Calculated properties

LAK on r2SCAN geometries gives an O atom (bonded to 3 Ga; 2.76 Å from the defect) at an O vacancy holding one H (charge +1; as H on metal; the missing O was bonded to 2 Ga and 1 Zn; nearest metals Ga at 1.6 Å, Zn at 2.6 Å, Ga at 2.7 Å, Ga at 2.9 Å and Ga at 3.1 Å) in amorphous In-Ga-Zn oxide (In:Ga:Zn = 1:2:1) (remark: such values missed their lab check; a learned potential made the glass) an oxygen-17 quadrupolar coupling C_Q of 5.47 MHz. DFT-r2SCAN gives Sn-doped BP (F-43m, 6.25% of B sites substituted, 2.7×10²¹ cm⁻³) (periodic dopants in charge state q = 0, undoped lattice parameters from r2SCAN, w/o SOC) (remark: the same calculation in HSE06 missed its lab check) a calculated band-gap change ΔEg for jellium electron doping of the pure host to the same carrier concentration of -0.020 eV, an optical mass m_opt with the donors replaced by host atoms and jellium at the same free-electron count of 0.443 m0 and an unscreened plasma frequency of the undoped host with the same number of electrons in a jellium background of 2.89 eV. r2SCAN+rVV10 predicts that o-HfO2 (Pca21) with 12.5 cation % La filled layer by layer into adjacent cation planes stacked along [001] and compensating vacancies at 3.12% of the O positions (stress-free Hf28La4O62 supercell, lowest-barrier unconstrained polarization reversal pathway found in 32 f.u.) (remark: not checked against measurements; the polar phase is strongly distorted) has a polarisation switching barrier of 104.8 meV per formula unit. DFT-HSE06 predicts that antimony substituting for aluminum in InAl3P4 (P-43m) (alloy with ordered site occupancies) (remark: a charge may not be stable; the host's gap may be too narrow) has a trap level Et − Ev (0/-1) of 2.33 eV and a trap depth Ec − Et (0/-1) of 0.07 eV. HISS predicts that the complex formed by magnesium substituting for gallium and a gallium vacancy in wurtzite GaN (P63mc) (total magnetization (μB): 2 for q = +2, 1 for q = +1) (remark: the same atoms are lower as another defect; such barriers missed their lab check, and real ones can be far lower) has a Marcus activation energy for electron capture by the defect in charge state +2 of 1.75 eV, a classical activation energy for hole capture at charge +1, from the CC diagram of 0.02 eV and a Marcus barrier for hole capture in charge state +1 of 0.01 eV. r2SCAN+rVV10 predicts that a surface Pd atom (bonded to H and 9 Pd; level with the adsorbate-free surface's top heavy atom; one of 6 alike) beside reacted SiH3(NiPr2) (split into C6H14NSi (on Pd) and 3 × H (on Pd)) on bare Pd(111) (coverage 0.95 per nm²) (remark: other products may be lower) has a d_Pd-H of 1.79 Å, a d_min(Pd–Pd) of 2.69 Å and a longest Pd–Pd bond length of 2.80 Å. binary-encounter-Bethe (BEB) theory on G0W0 levels//ωB97X-D3(BJ) predicts that gaseous ZnMe2(PH3) (name: dimethyl(phosphine)zinc) (remark: not checked against measurements) has a total cross section for ionization by electron impact at 70 eV of 14.9 Å², a total cross section for ionization by electron impact at 100 eV of 14.5 Å², a total cross section for ionization by electron impact at 200 eV of 11.6 Å², a total cross section for ionization by electron impact at 500 eV of 7.10 Å² and a total cross section for ionization by electron impact at 1000 eV of 4.42 Å². harmonic transition-state theory on rev-vdW-DF2 gives the reaction SiFCH3* → CH3* + SiF* on Pt(111) (remark: this method missed its lab check on barriers) a 200 °C forward rate constant, log10(k/s⁻¹) of 6.4, a 300 °C forward rate constant, log10(k/s⁻¹) of 7.4, a 400 °C forward rate constant, log10(k/s⁻¹) of 8.1 and a log10 kb (s⁻¹ per site, unit coverages) at 300 °C of 5.2. DD-PBE0 on HSE06 geometries predicts that the complex formed by scandium substituting for hafnium and tantalum substituting for hafnium in HfO2 (Pca21) (charge +1, spin 1/2, about C1 symmetry, nucleus: Ta with 7 O at 1.89 to 2.21 Å, part of the defect, 3.48 Å from the atom with the most spin) (remark: transition-metal guests' couplings missed their lab check; the PAW potential made test molecules' isotropic parts too large; the electron may be partly the host's own; the isotropic part lacks core polarization) has a Fermi contact term of the ¹⁸¹Ta hyperfine coupling of -0.99 MHz. transition-state theory on RPBE//r2SCAN+rVV10 predicts that the reaction Cl* + H* → HCl(g) (recombinative desorption) at neighbouring atoms of two dimers in one row (Si-Cl and Ge-H) on otherwise H-terminated Si0.75Ge0.25(001)-(2×1), coherently strained to Si (−1.0% strain) (surface supercell of 2.36 nm²) (remark: r2SCAN+rVV10 missed its lab check on barriers; a lower path may exist; one random arrangement of the alloy; the saddle may be that of another motion) has a log10 of the rate coefficient for crossing the barrier, in s⁻¹, at 400 °C of -4.0, a log10 of the rate coefficient for crossing the barrier, in s⁻¹, at 600 °C of 0.3, a log10 of the rate coefficient for crossing the barrier, in s⁻¹, at 800 °C of 3.0 and a log10 of the rate coefficient for crossing the barrier, in s⁻¹, at 1000 °C of 4.8. rev-vdW-DF2 with HSE06 band edges predicts that chromium substituting for indium in InAl3As4 (P-43m) (ordered compound, μi set to the pure elements) (remark: not checked against measurements) has a formation energy ΔEf with the Fermi level at the center of the bandgap of 1.49 eV and an equilibrium charge state for a mid-gap Fermi level of 0.00 e. r2SCAN-D4/SMD//B3LYP-D4 predicts that the wet acid-etch step hydrolysing the Ga-O bond of Ga(OH)2(H2O)-OSi(OH)3, a cluster model of Ga silicate, with H3O⁺ in water (hydrolysis reaction, 3 additional explicit waters, etchant concentration 1 mol/L) (remark: this method missed its lab check; the change with temperature is unreliable; the metal has fewer neighbors than in many solids, so may react far more easily than its film; the metal may hold too few waters; ωB97M-V's barriers on metals are below measured ones; forms with a further bridge, which can be much lower, were left out) has a log10 of the pseudo-first-order Eyring rate constant per bond in s⁻¹ at 80 °C and 1 mol/L etchant of 8.1. DFT-r2SCAN gives sodium substituting for hafnium in HfC (Fm-3m) (element-rich limits at μi = μi(pure element) or where a vacancy formation energy reaches zero, other compounds neglected) (remark: not checked against measurements) a solution energy of Na under Hf-rich conditions, relative to bulk Na of 6.51 eV and a solution energy of Na under C-rich conditions, relative to bulk Na of 5.07 eV. DFT-PBEsol predicts that the band of the O-H stretch of OH bonded to Hf (the 2nd highest in wavenumber of 3 such; one mode per cell) at the reacting site before the step Hf-O-H* + Ti(OMe)4 → Hf-O-Ti(OMe)3* + MeOH (earlier: HfCl4 binds at O-H and loses Cl as HCl, then H2O replaces the grafted group's Cl with OH, releasing HCl (three times)) on hydroxylated (101) face of α-cristobalite SiO2 with 4.9 OH nm⁻² present as single silanols (simulation cell of 1.6 nm²) has a mean bond distance of the stretching bonds of 0.969 Å. PBEsol ΔSCF on r2SCAN+rVV10 geometries gives an N atom (in C8H24N4Zr; bonded to 2 C and Zr; one of 2 alike) of reacted Zr(NMe2)4 (split into C4H12F2N2Zr (with F2 from the slab, with no bond to the surface) and 2 × C2H6N (on Si)) on Si(100)-(2×1), with one F on each dimer atom (coverage 0.85 per nm²) (remark: its lab check passed, but had no case like this; other products may be lower) a binding energy Eb of the nitrogen 1s level with respect to the vacuum level of the surface without adsorbates (calibrated to one measured line) of 403.30 eV. DD-r2SCAN gives the complex formed by a substitutional gallium impurity and a lattice vacancy in diamond-cubic Ge (Fd-3m) (energetically preferred configuration in each charge state) (remark: the spin is unsure) a charge-state -1 relaxation volume, Fermi level pinned to the valence band edge of -11.9 Å^3, a ΔV_rel (q = -1, EF = EC) of -19.6 Å^3, a strain derivative of the defect formation energy, dE_f/dε, for biaxial tension in the (001) plane, q = -1, EF at the VBM of 71 meV/%, a lowest slope of formation energy vs. tensile strain among defect orientations, uniaxial stress along [110], charge -1, Fermi level at the valence band maximum of 23 meV/% and an upper limit over orientations of the formation energy vs. tensile strain slope, uniaxial stress along [110], charge -1, Fermi energy at the valence band edge of 47 meV/%. LC-ωPBE-D3(BJ)/SMD//B3LYP-D4 predicts that the aqueous cleavage of the Si-Sb bond of SiF3-SbH2 (a cluster model of antimony-doped silicon) by OH⁻ (3 further explicit waters, etchant at 1 mol/L, associative path) (remark: this method missed its lab check; no saddle was found, so a constrained structure stands in for it) has a ΔG‡(TS1) vs. separated reactants (Si–O formation + H transfer, 25 °C) of 35.8 kJ/mol. DFT-r2SCAN gives a near-interface N-Si2 dangling bond in the Si3N4/Si(001) system (0.0 Å into the Si from interface 2, total charge -1, reaction: N-H + H in a bond of the channel → bare N + H2) (remark: one path at one site in one model; the bonds that change differ from those named; not checked against measurements) a forward activation energy of 1.19 eV. CCSD(T) with measured sublimation enthalpies gives the reaction MoCp2Cl2(g) + H2O2(g) → Mo(s) + 5/3 CpH(g) + 5/3 CO(g) + 1/6 O2(g) + 2 HCl(g) a reaction enthalpy at 298 K of -0.22 eV. r2SCAN with a full core hole predicts that an O atom (neighbours Ga at 1.85 Å (which has 5 O), Ga at 1.86 Å (5 O), Zn at 1.87 Å (4 O)) in amorphous oxide of Ga and Zn in the atomic ratio 2:1 (defect-free quenched configuration #2, spectral broadening 1 eV, measured ZnO peak used as the energy calibration standard) (remark: such values missed their lab check; a learned potential made the glass) has a leading-edge position of the O K-edge XAS at σ_abs = 0.25 Mb of 532.65 eV, an O K-edge XAS centroid (528–548 eV) of 539.12 eV, a 1st peak energy in O K-XANES (of 3 peaks) of 535.4 eV, an energy of the 2nd of 3 maxima in the oxygen K-edge X-ray absorption spectrum of 541.4 eV and an O K-edge XANES peak position (peak 3 of 3) of 546.9 eV. HSE06-D3(BJ)//r2SCAN+rVV10 predicts that the reaction O-H* + Sb(OEt)3 → O-Sb(OEt)2* + EtOH (first ligand exchange) on hydroxyl-terminated α-Al2O3(0001), 15.3 bridging OH per nm² (surface supercell of 1.37 nm²) (remark: not checked against measurements) has a pre-reaction adsorption energy, negative when bound of -1.43 eV, an energy of reaction between isolated reactants and isolated products of -0.82 eV, an energy of reaction from isolated reactants to isolated products, at the best site identified of -1.22 eV, a reaction energy excluding product desorption (separated reactants to adsorbed products) of -0.73 eV and a ΔE_des of the gaseous product of -0.09 eV. HSE06 on r2SCAN geometries gives a Ga atom (bonded to 4 O; 3.16 Å from the defect) at an O vacancy (charge +2; the missing O was bonded to 1 Ga and 3 Zn; nearest metals Zn at 2.5 Å, Zn at 2.7 Å, Zn at 2.8 Å, Zn at 2.9 Å and Ga at 3.0 Å) in amorphous oxide of Ga and Zn in the atomic ratio 1:2 (remark: such values missed their lab check; a learned potential made the glass; includes a lasting rearrangement of the glass) a ⁷¹Ga quadrupole coupling constant (C_Q) of -9.0 MHz. DFT-HSE06 predicts that magnesium substituting for silicon in 3C-SiC (F-43m) (S = 1/2 defect in 3C, Q = -1, ~C_3v) has a total net spin on carbon atoms of 0.92 electrons, a total net spin on magnesium atoms of 0.05 electrons and a total net spin on silicon atoms of 0.03 electrons. ωB97M-V/C-PCM//B3LYP-D4 predicts that aqueous-phase rupture of the Hf–N linkage in Hf(OH)3-NHHf(OH)3, a molecular model of surface-oxidised hafnium nitride, by H2O2 whose O–O bond stays unbroken (microsolvated by 3 extra waters, 1 mol/L etchant, metal binds the entering ligand first) (remark: this method missed its lab check; the metal has fewer neighbors than in many solids, so may react far more easily than its film; the metal may hold too few waters; ωB97M-V's barriers on metals are below measured ones; forms with a further bridge, which can be much lower, were left out) has a log10 of the pseudo-first-order Eyring rate constant per bond in s⁻¹ at 25 °C and 1 mol/L etchant of -1.1.